Simulation summary

Q: What does PBEsol give for V5Al [Cmmm] (at 10 GPa)?
A: The wavenumber of the lowest-lying optical phonon at the Brillouin zone centre (negative if imaginary) is 154.7 1/cm.

Q: What does PET-OMAD-S (machine-learned potential) give for Li₃YAs₂ [P3̄m1, #164]?
A: The wavenumber of the lowest-lying optical phonon at the Brillouin zone centre (negative if imaginary) is 126.8 1/cm.

Task: estimate the HSE06+D3(BJ) result for HSbS₂ [C2/m, #12] (+2.4% (010) biaxial strain).
Answer: wavenumber of the lowest-lying optical phonon at the Brillouin zone centre (negative if imaginary) -43.61 1/cm

Q: What does LDA give for Pd₂AuCu₃ [P4/mmm, #123]?
A: The wavenumber of the lowest-lying optical phonon at the Brillouin zone centre (negative if imaginary) is 97.47 1/cm.

Task: estimate the HSE06 result for BaAg2SiSTe3 [Cm].
Answer: wavenumber of the lowest-lying optical phonon at the Brillouin zone centre (negative if imaginary) 18.57 1/cm

Q: What does SevenNet-l3i5 (machine-learned potential) give for Ti4V [I4/m]?
A: The wavenumber of the lowest-lying optical phonon at the Brillouin zone centre (negative if imaginary) is 91.69 1/cm.

Task: estimate the HSE06 result for Pt3CuAl2 [P4/mmm].
Answer: wavenumber of the lowest-lying optical phonon at the Brillouin zone centre (negative if imaginary) 67.98 1/cm

Task: estimate the r2SCAN+D3(BJ) result for HfSnS2Se2 [Cm] (-4.5% uniaxial strain along [001]).
Answer: wavenumber of the lowest-lying optical phonon at the Brillouin zone centre (negative if imaginary) 52.30 1/cm

Q: What does HSE06 give for Cd₅Se₄Te [R3m, #160]?
A: The wavenumber of the lowest-lying optical phonon at the Brillouin zone centre (negative if imaginary) is 23.67 1/cm.

Q: What does PBEsol give for WSiC2 [P63mc]?
A: The wavenumber of the lowest-lying optical phonon at the Brillouin zone centre (negative if imaginary) is 57.49 1/cm.

Q: What does r²SCAN give for Mg₄CuGa [I422, #97]?
A: The wavenumber of the lowest-lying optical phonon at the Brillouin zone centre (negative if imaginary) is 123.4 1/cm.

Q: What does PBEsol give for RaCd2Bi2 [P-3m1]?
A: The wavenumber of the lowest-lying optical phonon at the Brillouin zone centre (negative if imaginary) is 27.76 1/cm.

Q: What does PET-OMAD-S (machine-learned potential) give for Ga₂PN [P4/mmm, #123] ((001) in-plane biaxial strain of +2.4%, no out-of-plane cell relaxation)?
A: The wavenumber of the lowest-lying optical phonon at the Brillouin zone centre (negative if imaginary) is -264.7 1/cm.

Task: estimate the r²SCAN result for Hf₃N₄ [C2/m, #12] ((001) in-plane biaxial strain of -2.25%, no out-of-plane cell relaxation).
Answer: wavenumber of the lowest-lying optical phonon at the Brillouin zone centre (negative if imaginary) 103.5 1/cm

Q: What does PBEsol give for CsCl-type CoGa (+2% strain along [001], no Poisson relaxation)?
A: The wavenumber of the lowest-lying optical phonon at the Brillouin zone centre (negative if imaginary) is 230.9 1/cm.

Task: estimate the HSE06 result for HfZrTi₂Ni₄Ge₄ [Pm, #6].
Answer: wavenumber of the lowest-lying optical phonon at the Brillouin zone centre (negative if imaginary) 114.0 1/cm

Q: What does HSE06+D3 give for Hf₂TiS₆ [P3̄m1, #164] (-1% (0001) biaxial strain)?
A: The wavenumber of the lowest-lying optical phonon at the Brillouin zone centre (negative if imaginary) is 14.71 1/cm.

Q: What does PBEsol give for Sc₂Ni₂Ge [Immm, #71] (+2% (010) biaxial strain)?
A: The wavenumber of the lowest-lying optical phonon at the Brillouin zone centre (negative if imaginary) is 112.4 1/cm.

Task: estimate the MACE-MPA-0 (machine-learned potential) result for MnRuP₄ [P2/m, #10] (keeping the MnRuAs₄ lattice).
Answer: wavenumber of the lowest-lying optical phonon at the Brillouin zone centre (negative if imaginary) 131.9 1/cm

Q: What does r²SCAN give for LaNb₂Ru₃ [P4/mmm, #123] (+2.4% (100) biaxial strain)?
A: The wavenumber of the lowest-lying optical phonon at the Brillouin zone centre (negative if imaginary) is 54.73 1/cm.

Task: estimate the LDA result for Cu₂Si [Fm3̄m, #225].
Answer: wavenumber of the lowest-lying optical phonon at the Brillouin zone centre (negative if imaginary) 172.0 1/cm

Task: estimate the PBEsol result for Sc₃Sb₂S [P3̄m1, #164].
Answer: wavenumber of the lowest-lying optical phonon at the Brillouin zone centre (negative if imaginary) 99.72 1/cm, e-ph resistivity at room temperature (I ∥ ab) 30.97 uOhm cm, phonon-limited electrical resistivity ρc at room temperature 68.19 uOhm cm, electron-phonon coupling constant λ 0.312 and mean free path of electrons at room temperature 6.555 nm

Q: What does PBEsol give for AgCaCoH₆ [F4̄3m, #216] (remark: doubtful: two programs disagree under PBEsol)?
A: The wavenumber of the lowest-lying optical phonon at the Brillouin zone centre (negative if imaginary) is -31.72 1/cm.

Task: estimate the PBEsol result for AgCuBi [C2/m, #12].
Answer: wavenumber of the lowest-lying optical phonon at the Brillouin zone centre (negative if imaginary) 50.02 1/cm